* ordered In0.5Ga0.5Se0.5Te0.5 (space group Fmmm): PBEsol d_max from Ga to its first coordination shell 2.644 Å
* GaSbSeTe2 (space group Imm2), +1% uniaxial strain along [001]: PBEsol d_max from Ga to its first coordination shell 2.998 Å, ⟨ε_⊥⟩ -0.317 %
* Rh5Ga2As (space group Pbam), +1% equibiaxial strain in (100): PBEsol d_max from Ga to its first coordination shell 2.920 Å, lattice strain perpendicular to the (100) planes -1.196 %
* Nb5Ga13 (space group Cmmm), -3% uniaxial strain along [001]: PBE d_max from Ga to its first coordination shell 3.251 Å, ⟨ε_⊥⟩ 1.055 %